LiBH4 (Cc) was studied in DFT-r2SCAN, where its formation energy per atom equals -0.36 eV per atom. Measurements on LiBH4 (Pnma) find a formation enthalpy of -45.6 kcal/mol (298 K).
Li2BeIrO4 (P4/nmm) was studied in DFT-r2SCAN, where its net magnetization equals 0.00 μB/atom.
tetragonal LiFeI₄ (P4̄2c) was studied in r2SCAN+rVV10, where its theoretical density equals 4.20 g/cm3, its energy above the lowest-energy combination of other phases equals 1 meV per atom and its cohesion energy equals 2.71 eV per atom.
orthorhombic K₂CrH₂O (Immm) was studied in DFT-r2SCAN, where its net magnetization equals 0.00 μB/atom.